Computed values

[PBEsol] Ti2TaZrN4 (I4/mmm): elastic stiffness constant C33 = 686.1 GPa, elastic stiffness constant C44 = 133.2 GPa, Hill-averaged Poisson ratio = 0.251, longitudinal sound velocity vl (polycrystalline) = 7.986 km/s, transverse sound velocity vt of the polycrystalline aggregate = 4.602 km/s, θD from elastic constants = 699.5 K
[PBEsol] HfZr2Zn3 (P4/mmm): elastic stiffness constant C33 = 157.1 GPa, elastic stiffness constant C44 = 81.97 GPa, c-axis Drude plasma frequency = 1.659 eV, orientation-averaged ρλ product = 59.53 10⁻¹⁶ Ω m², ρ0λ within the basal plane = 55.80 10⁻¹⁶ Ω m², ρ × λ parallel to the c axis = 68.75 10⁻¹⁶ Ω m²
[r2SCAN] lanthanum scandate (R3c): elastic stiffness constant C33 = 147.5 GPa, elastic stiffness constant C44 = 81.67 GPa, Hill-averaged Poisson ratio = 0.256, longitudinal sound velocity vl (polycrystalline) = 6.456 km/s, transverse sound velocity vt of the polycrystalline aggregate = 3.698 km/s, θD from elastic constants = 514.6 K
[PBEsol] Sc2RhZn (P4/mmm): elastic stiffness constant C33 = 133.8 GPa, elastic stiffness constant C44 = 59.64 GPa, Hill-averaged Poisson ratio = 0.314, longitudinal sound velocity vl (polycrystalline) = 5.202 km/s, transverse sound velocity vt of the polycrystalline aggregate = 2.708 km/s, θD from elastic constants = 350.2 K
[PBEsol] Ta2Mn3Be (R-3m): elastic stiffness constant C33 = 406.1 GPa, elastic stiffness constant C44 = 115.8 GPa, Hill-averaged Poisson ratio = 0.310, longitudinal sound velocity vl (polycrystalline) = 5.768 km/s, transverse sound velocity vt of the polycrystalline aggregate = 3.025 km/s, θD from elastic constants = 436.7 K
[LDA] Co2AlGe2 (P-3m1): elastic stiffness constant C33 = 379.5 GPa, elastic stiffness constant C44 = 64.88 GPa, Hill-averaged Poisson ratio = 0.300, longitudinal sound velocity vl (polycrystalline) = 6.014 km/s, transverse sound velocity vt of the polycrystalline aggregate = 3.214 km/s, θD from elastic constants = 454.9 K
[PBEsol] BaAgSeF (P4/nmm): elastic stiffness constant C33 = 64.65 GPa, elastic stiffness constant C44 = 31.33 GPa, Hill-averaged Poisson ratio = 0.302, longitudinal sound velocity vl (polycrystalline) = 3.685 km/s, transverse sound velocity vt of the polycrystalline aggregate = 1.961 km/s, θD from elastic constants = 234.2 K
[PBEsol] ordered Si0.875Ge0.125 (I-42m): elastic stiffness constant C33 = 151.8 GPa, elastic stiffness constant C44 = 72.98 GPa, Hill-averaged Poisson ratio = 0.227, empirical-model Hv = 9.155 GPa, longitudinal sound velocity vl (polycrystalline) = 7.904 km/s, transverse sound velocity vt of the polycrystalline aggregate = 4.699 km/s
[r2SCAN] PdAl (R-3m): elastic stiffness constant C33 = 289.6 GPa, elastic stiffness constant C44 = 47.00 GPa, Hill-averaged Poisson ratio = 0.359, longitudinal sound velocity vl (polycrystalline) = 5.595 km/s, transverse sound velocity vt of the polycrystalline aggregate = 2.624 km/s, θD from elastic constants = 363.1 K
[PBEsol] RaBaSe2 (R-3m): elastic stiffness constant C33 = 58.12 GPa, elastic stiffness constant C44 = 30.30 GPa, Hill-averaged Poisson ratio = 0.267, longitudinal sound velocity vl (polycrystalline) = 3.380 km/s, transverse sound velocity vt of the polycrystalline aggregate = 1.906 km/s, θD from elastic constants = 189.9 K
[PBEsol] W5NbAl2 (P-4m2): elastic stiffness constant C33 = 483.3 GPa, elastic stiffness constant C44 = 118.5 GPa, Hill-averaged Poisson ratio = 0.264, longitudinal sound velocity vl (polycrystalline) = 5.546 km/s, transverse sound velocity vt of the polycrystalline aggregate = 3.141 km/s, θD from elastic constants = 417.6 K
[PBEsol] ZrPdGa (P-6m2): elastic stiffness constant C33 = 159.1 GPa, elastic stiffness constant C44 = 47.31 GPa, ħω_p (directional average) = 4.842 eV, in-plane Drude plasma frequency = 3.401 eV, c-axis Drude plasma frequency = 6.870 eV, orientation-averaged ρλ product = 10.86 10⁻¹⁶ Ω m²
[r2SCAN] NiAs-type barium monoxide (P6_3/mmc): elastic stiffness constant C33 = 171.8 GPa, elastic stiffness constant C44 = 24.10 GPa, Hill-averaged Poisson ratio = 0.324, longitudinal sound velocity vl (polycrystalline) = 4.303 km/s, transverse sound velocity vt of the polycrystalline aggregate = 2.195 km/s, θD from elastic constants = 267.4 K; vs expt.: BaO (NaCl structure, Fm-3m): Debye temperature = 291 K (from elastic constants, from measured elastic constants); BaO (rock salt, Fm-3m): Poisson's ratio = 0.287 (296 K, adiabatic, Hill average of single-crystal constants, ultrasonic pulse), longitudinal speed of sound = 4.528 km/s (296 K, adiabatic, Hill average of single-crystal constants, ultrasonic pulse), transverse speed of sound = 2.43 km/s (polycrystal)
[PBEsol] In2GaN3 (P-3m1): elastic stiffness constant C33 = 387.9 GPa, elastic stiffness constant C44 = 102.6 GPa, Hill-averaged Poisson ratio = 0.287, longitudinal sound velocity vl (polycrystalline) = 6.227 km/s, transverse sound velocity vt of the polycrystalline aggregate = 3.401 km/s, θD from elastic constants = 500.1 K
[PBEsol] MgLa3Y2 (P4/mmm): elastic stiffness constant C33 = 41.64 GPa, elastic stiffness constant C44 = 29.40 GPa, ħω_p (directional average) = 3.400 eV, in-plane Drude plasma frequency = 3.732 eV, c-axis Drude plasma frequency = 2.610 eV, orientation-averaged ρλ product = 15.34 10⁻¹⁶ Ω m²
[r2SCAN] Ba2Ag8ZnHg (P-6m2): elastic stiffness constant C33 = 104.0 GPa, elastic stiffness constant C44 = 19.33 GPa, Hill-averaged Poisson ratio = 0.347, longitudinal sound velocity vl (polycrystalline) = 3.241 km/s, transverse sound velocity vt of the polycrystalline aggregate = 1.568 km/s, θD from elastic constants = 184.9 K
[PBEsol] Sr2PdAl3 (P-6m2): elastic stiffness constant C33 = 40.23 GPa, elastic stiffness constant C44 = 26.24 GPa, maximum zone-centre vibrational frequency of the computational cell = 381.2 cm^-1, Hill-averaged Poisson ratio = 0.288, longitudinal sound velocity vl (polycrystalline) = 4.399 km/s, transverse sound velocity vt of the polycrystalline aggregate = 2.400 km/s
[PBEsol] RbK4CuO2S (P4/mmm): elastic stiffness constant C33 = 67.88 GPa, elastic stiffness constant C44 = 7.21 GPa, Hill-averaged Poisson ratio = 0.306, longitudinal sound velocity vl (polycrystalline) = 4.110 km/s, transverse sound velocity vt of the polycrystalline aggregate = 2.174 km/s, θD from elastic constants = 242.3 K
[r2SCAN] Al3BP4 (P-4m2): elastic stiffness constant C33 = 188.9 GPa, elastic stiffness constant C44 = 74.27 GPa, Hill-averaged Poisson ratio = 0.248, empirical-model Hv = 9.303 GPa, longitudinal sound velocity vl (polycrystalline) = 8.637 km/s, transverse sound velocity vt of the polycrystalline aggregate = 4.998 km/s
[PBEsol] TiCo2Al3 (P4/mmm): elastic stiffness constant C33 = 210.2 GPa, elastic stiffness constant C44 = 139.8 GPa, ħω_p (directional average) = 3.626 eV, in-plane Drude plasma frequency = 3.667 eV, c-axis Drude plasma frequency = 3.542 eV, orientation-averaged ρλ product = 14.46 10⁻¹⁶ Ω m²
[PBEsol] AgSiSb (R3m): elastic stiffness constant C33 = 196.5 GPa, elastic stiffness constant C44 = 4.68 GPa, Hill-averaged Poisson ratio = 0.335
[PBEsol] ZrNiCuAl (P-3m1): elastic stiffness constant C33 = 251.2 GPa, elastic stiffness constant C44 = 64.59 GPa, Hill-averaged Poisson ratio = 0.292, longitudinal sound velocity vl (polycrystalline) = 6.012 km/s, transverse sound velocity vt of the polycrystalline aggregate = 3.256 km/s, θD from elastic constants = 442.1 K
[PBEsol] TiRuAl (P-62m): elastic stiffness constant C33 = 240.3 GPa, elastic stiffness constant C44 = 40.58 GPa, Hill-averaged Poisson ratio = 0.392, longitudinal sound velocity vl (polycrystalline) = 5.920 km/s, transverse sound velocity vt of the polycrystalline aggregate = 2.496 km/s, θD from elastic constants = 342.3 K
[PBEsol] Ti3Ru4Ir (R-3m): elastic stiffness constant C33 = 398.8 GPa, elastic stiffness constant C44 = 92.68 GPa, Hill-averaged Poisson ratio = 0.355, longitudinal sound velocity vl (polycrystalline) = 5.749 km/s, transverse sound velocity vt of the polycrystalline aggregate = 2.729 km/s, θD from elastic constants = 378.5 K